Simulation summary

According to DFT-LDA, a Sn$_{\mathrm{Te}}^{0}$ center (site 2 of 2) in monoclinic Sn$_{4}$S$_{3}$Se$_{3}$Te$_{2}$ (Pm, No. 6) (24-atom cell, μ$_{i}$ = μ$_{i}$(pure element)) (remark: doubtful: it includes the strain energy of another functional's geometry) has an energy of formation of -0.04 eV.

According to WC, monoclinic MgHgS$_{2}$ (Cm, No. 8) (remark: doubtful) has an orientationally averaged effective hole mass (harmonic average) of 1.179 m_0.

At the r2SCAN+rVV10 level, the orthorhombic MgLaNiAl (110) surface (Cmc2$_{1}$, No. 36) (11.9 Å thick film) shows a DOS within ~0.2 eV of E$_{F}$ of 0.565 states/eV per atom.

At the SevenNet-0 (machine-learned potential) level, orthorhombic Pb$_{4}$SeTe$_{2}$S (Cmmm, No. 65) shows a Debye temperature (elastic) of 164.9 K.

At the DFT (PBEsol) level, a Ca$_{\mathrm{Sr}}$ center in monoclinic SrMgPtGa$_{2}$ (C2, No. 5) (1 out of 5) shows a DOS within ~0.4 eV of E$_{F}$ of 0.502 states/eV per atom.

At the DFT (PBEsol) level, a neutral Co-on-Ga antisite in Fe3Co3Ga2 (Pmmm) (32-atom cell) shows a DOS within ~0.4 eV of E$_{F}$ of 0.800 states/eV per atom, a spin polarisation of the electronic states near the Fermi level of -25.10 %, a M$_{tot}$ per cell of 42.5 μ_B and a largest local magnetic moment (spin contribution) of 2.663 μ_B.

According to DFT-LDA, an Al$_{\mathrm{Pt}}^{0}$ center in tetragonal PtCuAl$_{6}$ (P4/mmm, No. 123) (32-atom cell, μ$_{i}$ = μ$_{i}$(pure element)) (remark: doubtful: it includes the strain energy of another functional's geometry) has an energy of formation of 2.03 eV.

At the r2SCAN meta-GGA level, FeIrPt6 (I4/mmm) (remark: without LO-TO splitting) shows a maximum zone-center phonon frequency (no LO-TO splitting) of 217 cm⁻¹.

According to HSE06 hybrid DFT, a Cl$_{\mathrm{O}}$ center in cubic La$_{3}$GaO (Pm$\bar{3}$m, No. 221) (1 out of 8) (remark: doubtful: it includes the strain energy of another functional's geometry) has a substitution energy of 4.12 eV.

According to HSE06 hybrid DFT, orthorhombic Ga$_{2}$Al$_{2}$PSb$_{3}$ (Pmm2, No. 25) has a m$_{e}$* of 0.15 m_0.

According to N12, a neutral S vacancy in a sheet of Ga2TeS (32-atom cell) has a calculated largest energy gap near the Fermi level of 0.744 eV and a calculated energy gap between occupied and unoccupied states of 0.744 eV.

At the HSE12s level, the (100) surface of La5IrGa2 (Pbam) (19.8 Å film) shows a DOS within ~0.2 eV of E$_{F}$ of 0.831 states/eV per atom.

At the DFT (PBEsol) level, Cs2CuMnCl6 (I4/mmm) shows a C44 of 16.62 GPa, a largest local magnetic moment (spin contribution) of 3.721 μ_B, a Poisson's ratio from the Hill-averaged bulk and shear moduli of 0.207, a longitudinal sound speed in the polycrystalline material of 2.849 km s⁻¹, an isotropic aggregate V$_{S}$ of 1.732 km s⁻¹ and a Debye temperature (elastic) of 194.1 K.

At the HSE06 hybrid DFT level, a V$_{\mathrm{Tl}}^{0}$ center (5-fold site) in monoclinic Tl$_{4}$ZrTe$_{4}$ (C2/m, No. 12) (supercell size: 27 atoms) shows a calculated largest energy gap near the Fermi level of 0.894 eV and a calculated energy gap between occupied and unoccupied states of 0.000 eV.

According to DFT (PBEsol), the monoclinic Au$_{7}$Ag$_{5}$ (010) surface (C2/m, No. 12) (4.3 Å thick film) has a vacuum work function of 5.06 eV.

At the r2SCAN meta-GGA level, the tetragonal Zr$_{2}$TiZn$_{3}$ (101) surface (P4/mmm, No. 123) (6.1 Å thick film) shows a surface energy γ of 2.09 J/m².